Computed values

With optB86b-vdW, we obtain for a (110)-cut slab of GeNiTi (with a thickness of about 8 Å, orientation given in the ordered crystal's own axes) a valence band maximum below the vacuum level of 4.26 eV.

With DFT (PBEsol), we obtain for the (11-20) facet of AgSe2Y [P-3m1, #164] (12.1 Å thick film) a valence band maximum below the vacuum level of 5.18 eV.

With DFT (PBEsol), we obtain for the (010) facet of AlLiSe2 [Pna21, #33] (12.4 Å thick film) a valence band maximum below the vacuum level of 6.21 eV.

With DFT (r2SCAN), we obtain for a sheet of Hf4ZrS4Se6 a valence band maximum below the vacuum level of 6.12 eV.

Calculations on the (100) facet of ordered AlP0.4As0.6 [C2, #5] (8.8 Å thick film) with DFT (PBEsol) yield a valence band maximum below the vacuum level of 4.85 eV.

With rev-vdW-DF2, we obtain for the (001) facet of HgLiTe2Tl [C2/m, #12] (9.1 Å thick film) a valence band maximum below the vacuum level of 4.81 eV.

With r2SCAN+D3(BJ), we obtain for the (110) surface of CsRb4Br5 [I4/mmm] (13.9 Å film) a valence band maximum below the vacuum level of 5.95 eV.

With r2SCAN+SOC, we obtain for the (100) facet of Br4CaTl2 [C2/m, #12] (6.1 Å thick film) a valence band maximum below the vacuum level of 6.52 eV.

Calculations on the (110) facet of BiPSr2Zn [Cmc21, #36] (8.5 Å thick film) with MVS yield a valence band maximum below the vacuum level of 2.67 eV.

With r2SCAN+SOC, we obtain for the (11-20) facet of BaCl6InLi [P312, #149] (9.9 Å thick film) a valence band maximum below the vacuum level of 7.62 eV.

Calculations on the (100) surface of AgAlS2 [Pna21] (9.9 Å film) with r2SCAN+D4 yield a valence band maximum below the vacuum level of 6.20 eV.

Calculations on the (11-20) facet of Br6IrNaRb2 [P-3m1, #164] (11.0 Å thick film) with hybrid DFT (HSE06) yield a valence band maximum below the vacuum level of 6.27 eV.

With LDA+U, we obtain for the (010) facet of Cu2O3 [Fdd2, #43] (5.9 Å thick film) a valence band maximum below the vacuum level of 7.26 eV.

With DFT (r2SCAN), we obtain for a sheet of NiPSe3 [C2/m] (2 layers) (remark: not the ground state) a valence band maximum below the vacuum level of 5.19 eV.

With DFT (r2SCAN), we obtain for the (010) surface of In3NAsSb [Cm] (6.1 Å film) a valence band maximum below the vacuum level of 5.06 eV.

With HSE06+D3(BJ), we obtain for a sheet of VOF3 [P21/c] (1 layer) a valence band maximum below the vacuum level of 11.27 eV.

With DFT (PBEsol), we obtain for the (110) facet of Ba2INaO6 [Fm-3m, #225] (8.8 Å thick film) a valence band maximum below the vacuum level of 5.69 eV.

With HSEsol+SOC, we obtain for the (010) facet of AgBi2FO3 [P21/m, #11] (3.5 Å thick film) a valence band maximum below the vacuum level of 6.06 eV.

Calculations on the (001) surface of CsI2Br [Pnma] (14.5 Å film) with DFT (r2SCAN) yield a valence band maximum below the vacuum level of 6.29 eV.

With DFT (PBEsol), we obtain for the (010) surface of Ge2STe [P21/m] (10.0 Å film) a valence band maximum below the vacuum level of 4.66 eV.

With DFT (PBEsol), we obtain for a (11-20)-cut slab of HgO2Sr (film thickness ~12 Å) a valence band maximum below the vacuum level of 4.46 eV.

Calculations on the (10-10) facet of N3Na [R-3m, #166] (8.4 Å thick film) with DFT (r2SCAN) yield a valence band maximum below the vacuum level of 4.12 eV.

Calculations on the (11-20) facet of Al2NP [R3m, #160] (6.9 Å thick film) with DFT (PBEsol) yield a valence band maximum below the vacuum level of 5.27 eV.

With DFT-LDA, we obtain for the (110) facet of H3RbSi [P21/m, #11] (14.0 Å thick film) a valence band maximum below the vacuum level of 4.25 eV.